Computed values

Within DFT-PBEsol, the (001) surface of MnP-type PdGe in Pnma (12.4 Å film) is found to have a mean nearest-neighbour (NN) spacing of 2.485 Å, a distance between the top and bottom atomic planes of the slab of 11.24 Å and a min. internuclear distance of 2.472 Å.

The (110) surface of CsCl-type LaZn in Pm-3m (13.3 Å film) was studied in DFT-PBE, where its mean nearest-neighbour (NN) spacing equals 3.176 Å, its distance between the top and bottom atomic planes of the slab equals 10.54 Å and its min. internuclear distance equals 3.149 Å.

Within DFT-PBE, a NbHfCN(11-20) slab in R3m (8.0-Å-thick slab) is found to have a mean nearest-neighbour (NN) spacing of 2.125 Å, a distance between the top and bottom atomic planes of the slab of 6.392 Å and a min. internuclear distance of 2.061 Å.

a Cu2Ni(010) slab in Immm (8.8-Å-thick slab) was studied in DFT-PBEsol, where its mean nearest-neighbour (NN) spacing equals 2.463 Å, its distance between the top and bottom atomic planes of the slab equals 7.040 Å and its min. internuclear distance equals 2.456 Å.

A sheet of HfTe2 in P-3m1 (4 layers) was studied in PBE+D3(BJ), where its mean nearest-neighbour (NN) spacing equals 2.871 Å, its out-of-plane distance between the outermost atoms equals 23.41 Å and its mean interlayer distance equals 6.599 Å.

Within DFT-PBEsol, a Ga5P4As(11-20) slab in R3m (3.9-Å-thick slab) is found to have a mean nearest-neighbour (NN) spacing of 2.299 Å, a distance between the top and bottom atomic planes of the slab of 2.645 Å and a min. internuclear distance of 2.283 Å.

a CdPbTe2(11-20) slab in R-3m (6.6-Å-thick slab) was studied in DFT-PBEsol, where its mean nearest-neighbour (NN) spacing equals 2.916 Å, its distance between the top and bottom atomic planes of the slab equals 4.569 Å and its min. internuclear distance equals 2.803 Å.

Within DFT-r2SCAN, a Hg2SeTe(11-20) slab in R3m (4.6-Å-thick slab) is found to have a mean nearest-neighbour (NN) spacing of 2.650 Å, a distance between the top and bottom atomic planes of the slab of 2.975 Å and a min. internuclear distance of 2.597 Å.

A sheet of Ga2TeS in R3m (2 ML) was studied in r2SCAN+D3(BJ), where its mean nearest-neighbour (NN) spacing equals 2.462 Å, its out-of-plane distance between the outermost atoms equals 12.80 Å and its mean interlayer distance equals 8.083 Å.

Within rVV10, a sheet of PbAs2Se2Te2 in R-3m (1 layer) is found to have a mean nearest-neighbour (NN) spacing of 2.909 Å, an out-of-plane distance between the outermost atoms of 10.47 Å and a lattice parameter a of 4.120 Å.

Within PBE+D3(BJ), a sheet of GaInSe2 in Cm (2 ML) is found to have a mean nearest-neighbour (NN) spacing of 2.514 Å, an out-of-plane distance between the outermost atoms of 13.32 Å and a mean interlayer distance of 8.167 Å.

Within PBE+D3(BJ), a sheet of CuSnO2 in P4mm (1L) is found to have a mean nearest-neighbour (NN) spacing of 2.023 Å, an out-of-plane distance between the outermost atoms of 1.566 Å and a lattice parameter a of 3.821 Å.

Within DFT-PBEsol, a zincblende CdSe(110) slab (6.4-Å-thick slab) is found to have a mean nearest-neighbour (NN) spacing of 2.585 Å, a distance between the top and bottom atomic planes of the slab of 4.633 Å and a min. internuclear distance of 2.568 Å.

A sheet of PbI2 in Cmce (2 ML) was studied in rev-vdW-DF2, where its mean nearest-neighbour (NN) spacing equals 3.245 Å, its out-of-plane distance between the outermost atoms equals 11.06 Å and its mean interlayer distance equals 7.245 Å.

a Nb3Te4(0001) slab in P63/m (7.3-Å-thick slab) was studied in DFT-PBE, where its mean nearest-neighbour (NN) spacing equals 2.727 Å, its distance between the top and bottom atomic planes of the slab equals 6.131 Å and its min. internuclear distance equals 2.646 Å.

Within DFT-PBE, a MoWTa2Si8(010) slab in Cmm2 (4.0-Å-thick slab) is found to have a mean nearest-neighbour (NN) spacing of 2.512 Å, a distance between the top and bottom atomic planes of the slab of 2.504 Å and a min. internuclear distance of 2.467 Å.